Computed values

| Compound | Symmetry | Case | Method | Remark | Result | observed |
|---|---|---|---|---|---|---|
| Ag1 F6 K1 Rb1 Rh1 | F-43m | - | OFR2 | doubtful | hole effective mass m$_{h}$* harmonically averaged over directions 6.050 m0 | - |
| In$_{2}$ZrBr$_{6}$ (indium zirconium bromide) | P-3m1 | - | r2SCAN+rVV10 | - | lowest ω$_{opt}$(Γ) (< 0 if imaginary) -29.90 cm-1 | - |
| Na2SiSeO6 | R3 | - | DFT (LDA) | doubtful: it includes the strain energy of another functional's geometry | ΔH$_{f}$ -2.01 eV per atom | - |
| ordered Ta$_{1.5}$Nb$_{2.5}$Au | Amm2 | at 2 GPa | DFT (r2SCAN) | - | lowest ω$_{opt}$(Γ) (< 0 if imaginary) 42.21 cm-1 | - |
| Ge1 S1 Sc4 Te6 | P-3m1 | - | HISS+SOC | - | theoretical bandgap energy 0.70 eV | - |
| Rb2PbCl6 | Fm-3m | - | DFT (LDA) | - | ΔH$_{f}$ -1.64 eV per atom | formation enthalpy -1293 kJ/mol (single crystal, 298 K) |
| ordered Ga$_{0.2}$Al$_{0.8}$N | Imm2 | +1% uniaxial strain along [100] | PET-OMAD-S (machine-learned potential) | - | strain energy 0.903 meV/atom; longitudinal stress in uniaxial tension (+) or compression (−) 2.759 GPa | - |
| Ge3 Te1 | P4/mmm | - | MACE-MPA-0 (machine-learned potential) | - | bulk modulus B 54 GPa | - |
| Ta2Nb4C3 | P-3m1 | - | DFT (LDA) | - | ΔH$_{f}$ -0.59 eV per atom | - |
| AgTl$_{2}$AlF$_{6}$ (silver thallium aluminum fluoride) | Fm-3m | - | HSE06+BSE | - | E$_{B}$ of the lowest-lying direct exciton 1.927 eV; real part of the complex refractive index at 589 nm with excitonic effects 1.865 | - |
| CaIr2SiGe | I4mm | +1% biaxial strain in the (100) plane | PET-OMat-S (machine-learned potential) | - | lowest ω$_{opt}$(Γ) (< 0 if imaginary) 114.8 cm-1 | - |
| AgAuS$_{2}$ (silver gold sulfide) | C2/m | - | DFT (LDA) | - | lowest ω$_{opt}$(Γ) (< 0 if imaginary) 59.97 cm-1 | - |
| As4 B1 In4 Sb1 | R3m | at 3 GPa | r2SCAN+SOC | - | average volume per atom 25.7 Å³/atom | - |
| Ge3 P4 | P-43m | - | DFT-PBEsol | - | ΔH$_{f}$ 0.02 eV per atom | - |
| ordered In$_{0.4}$Al$_{0.6}$Sb | I-4m2 | - | revPBE0 | - | theoretical bandgap energy 1.96 eV | - |
| As3 Bi1 Ga4 | P-43m | - | hybrid DFT (HSE06) | - | average volume per atom 25.0 Å³/atom | - |